r²SCAN+rVV10 predicts that the reaction O-SiHCl2* + H2O → O-SiHCl(OH)* + HCl (co-reactant's ligand exchange; following O-H* + SiHCl3 → O-SiHCl2* + HCl; the grafted Si is bonded to one O of the surface) on amorphous SiO2 with 4.1 OH per nm² (1.45 nm² cell) (remark: not checked against measurements; one patch of a glass that a learned potential made) has a binding energy before reaction (negative if bound) of -0.57 eV, an overall reaction energy, from separated reactants to separated products of -0.26 eV, a best-site reaction energy including product desorption, from separated reactants to separated products (best of the sites found) of -0.31 eV, an E_rxn with the gaseous product still adsorbed, relative to the separated reactants of -0.63 eV and an E_des of the gaseous product of 0.37 eV.
rev-vdW-DF2//r²SCAN+rVV10 gives the reaction Ge2H6(g) → Ge2H5* + H* (dissociative adsorption) at the two atoms of one dimer (bare Si and bare Si) on clean Si(001)-2×1 (2.36 nm² cell) (remark: not checked against measurements) a binding energy before reaction (negative if bound) of -0.68 eV and an energy of reaction, from isolated reactants to product of -2.55 eV.